DFT results

[r2SCAN] amorphous oxide of In and Ga in the atomic ratio 1:5, Ga atom (bonded to 4 O; 3.74 Å from the defect) at interstitial H (charge +1; as a hydroxyl; nearest metals Ga at 2.3 Å, Ga at 2.5 Å, Ga at 2.6 Å, Ga at 3.0 Å and Ga at 3.2 Å) (remark: such values missed their lab check; a learned potential made the glass): ⁷¹Ga C_Q = 23.7 MHz, EFG asymmetry parameter η = 0.46
[r2SCAN+rVV10] clean (110) surface of molybdenum, band of the skeletal bend at CH bonded to two C and two Mo (the lower in wavenumber of 2 such; 2 modes per cell) at the reacting site before the step C5H5* + H* → CpH (earlier: CpH dissociates at a bond to H), 1.1 nm² surface cell (remark: such values missed their lab check in r2SCAN+rVV10): lower end of the band's harmonic frequency range = 562 cm^-1, harmonic frequency ω of the band's highest-frequency mode = 569 cm^-1
[ωB97M-V without VV10//ωB97X-D3(BJ)] gaseous YH(tBu)2, name: bis(tert-butyl)hydridoyttrium (remark: not checked against measurements): mean static electronic polarisability = 22.8 Å3
[r2SCAN+rVV10] AlMe2(OiPr) adsorbed on bare hexagonal La2O3(0001), intact molecule, surface coverage 0.83 nm^-2: minimum C-La distance between adsorbate C and surface La = 3.16 angstrom, minimum O-La distance between adsorbate O and surface La = 2.54 angstrom, minimum Al-O distance between adsorbate Al and surface O = 1.79 angstrom, largest Δr(Al–O) upon adsorption = 0.092 angstrom, largest Δr(Al–C) upon adsorption = 0.044 angstrom